DFT results

With PET-OMat-S (machine-learned potential), we obtain for V2PdNi3 in P4/mmm an elastic stiffness c44 of 103.7 GPa, a VRH Poisson's ratio of 0.330, a longitudinal wave velocity of the polycrystalline aggregate of 5.729 km s⁻¹, a polycrystalline transverse sound velocity of 2.887 km s⁻¹ and a Debye characteristic temperature from elastic data of 417.5 K.
With DFT-PBEsol, we obtain for SrBiFeNbO6 in R3, rhombohedral (remark: doubtful: the cell is unstable against strain in DFT) an elastic stiffness c44 of 51.52 GPa, a VRH Poisson's ratio of 0.314, a longitudinal wave velocity of the polycrystalline aggregate of 4.862 km s⁻¹, a polycrystalline transverse sound velocity of 2.530 km s⁻¹ and a Debye characteristic temperature from elastic data of 360.7 K.
Calculations on BeHg2Se2Te in P3m1, trigonal with DFT (r2SCAN) yield an elastic stiffness c44 of 16.64 GPa, a VRH Poisson's ratio of 0.338, a longitudinal wave velocity of the polycrystalline aggregate of 3.293 km s⁻¹, a polycrystalline transverse sound velocity of 1.628 km s⁻¹ and a Debye characteristic temperature from elastic data of 181.1 K.
Calculations on the calcium iron nickel silicide CaFeNiSi2 in I-4m2, tetragonal with DFT-PBEsol yield an elastic stiffness c44 of 89.66 GPa, a VRH Poisson's ratio of 0.224, a longitudinal wave velocity of the polycrystalline aggregate of 6.981 km s⁻¹, a polycrystalline transverse sound velocity of 4.162 km s⁻¹ and a Debye characteristic temperature from elastic data of 559.8 K.